Simulation summary

gaseous SeMe(vinyl), name: methyl(vinyl)selenium; binary-encounter-Bethe (BEB) theory on Hartree-Fock orbitals with an ωB97M-V threshold (remark: not checked against measurements); peak total electron-impact ionisation cross-section 12.0 Å²; incident electron energy at maximum ionization cross section 67 eV
gaseous SiMe(NMe2)3, name: tris(dimethylamino)(methyl)silane; binary-encounter-Bethe (BEB) theory on Hartree-Fock orbitals with an ωB97M-V threshold (remark: not checked against measurements); peak total electron-impact ionisation cross-section 28.8 Å²; incident electron energy at maximum ionization cross section 76 eV
gaseous Ti(NMe2)3, name: tris(dimethylamido)titanium; binary-encounter-Bethe (BEB) theory on Hartree-Fock orbitals with an ωB97M-V threshold (remark: not checked against measurements; Hartree-Fock's electronic state may differ from DFT's); peak total electron-impact ionisation cross-section 27.2 Å²; incident electron energy at maximum ionization cross section 76 eV
gaseous SiMe2(NEt2), name: (diethylamido)dimethylsilicon; binary-encounter-Bethe (BEB) theory on Hartree-Fock orbitals with an ωB97M-V threshold (remark: not checked against measurements); peak total electron-impact ionisation cross-section 22.1 Å²; incident electron energy at maximum ionization cross section 72 eV
gaseous GaMe2(nBu), name: butyldimethylgallium; binary-encounter-Bethe (BEB) theory on Hartree-Fock orbitals with an ωB97M-V threshold (remark: not checked against measurements); peak total electron-impact ionisation cross-section 19.7 Å²; incident electron energy at maximum ionization cross section 74 eV
gaseous SOCl, name: chlorooxosulfur; binary-encounter-Bethe (BEB) theory on Hartree-Fock orbitals with an ωB97M-V threshold (remark: not checked against measurements); peak total electron-impact ionisation cross-section 7.07 Å²; incident electron energy at maximum ionization cross section 80 eV
gaseous GaF3, name: gallium trifluoride; binary-encounter-Bethe (BEB) theory on Hartree-Fock orbitals with an ωB97M-V threshold (remark: its ionization threshold is unsure); peak total electron-impact ionisation cross-section 5.43 Å²
gaseous HI, name: hydrogen iodide; binary-encounter-Bethe (BEB) theory on Hartree-Fock orbitals with an ωB97M-V threshold (remark: not checked against measurements); peak total electron-impact ionisation cross-section 5.96 Å²; incident electron energy at maximum ionization cross section 54 eV